DFT results

## YAlCu2O2Se2 [P4mm]
r²SCAN results
enthalpy of formation: -1.7 eV atom⁻¹

## C10H8BCl2N2 [P-1]
PBEsol+D3(BJ) results
remark: doubtful: it includes the strain energy of another functional's geometry
enthalpy of formation: -0.2 eV atom⁻¹

## PtSSe [R3m], R3m atomic arrangement with 12% mixed pairs
PET-OMat-S (machine-learned potential) results
remark: doubtful: it includes the strain energy of another functional's geometry
enthalpy of formation: -0.4 eV atom⁻¹

## AlVSe4 [P2/m]
optB88-vdW results
remark: doubtful: it includes the strain energy of another functional's geometry
enthalpy of formation: -0.7 eV atom⁻¹

## MgBeZn2O4 [I-42m]
MACE-MPA-0 (machine-learned potential) results
enthalpy of formation: -2.2 eV atom⁻¹

## BiSbSe3 [P2_1/m]
PBEsol results
enthalpy of formation: -0.3 eV atom⁻¹

## Ir5Pd [P4/mmm]
PET-OMat-S (machine-learned potential) results
enthalpy of formation: 0.0 eV atom⁻¹

## FeAuPdMn [I-4m2]
PET-OMat-S (machine-learned potential) results
enthalpy of formation: 0.0 eV atom⁻¹

## Sr3Li2Zn2Sb4 [P-3m1]
MACE-MPA-0 (machine-learned potential) results
enthalpy of formation: -0.7 eV atom⁻¹

## Sc4AuHgC2 [P-6m2]
PBEsol results
enthalpy of formation: -0.6 eV atom⁻¹

## Pb4CdS3Se2 [R3m]
r²SCAN results
enthalpy of formation: -0.7 eV atom⁻¹

## Rb2PbF2I4 [I4/mmm]
LDA results
remark: doubtful: it includes the strain energy of another functional's geometry
enthalpy of formation: -1.6 eV atom⁻¹

## In4GaAlP6 [Cm]
PBEsol results
enthalpy of formation: -0.3 eV atom⁻¹

## TiRuNi2Si5 [P3m1]
RPA@r2SCAN results
enthalpy of formation: -0.3 eV atom⁻¹

## ScCrO4 [Cmcm]
r²SCAN results
enthalpy of formation: -2.6 eV atom⁻¹

## MgTaCo6 [P4/mmm]
BLYP results
enthalpy of formation: -0.1 eV atom⁻¹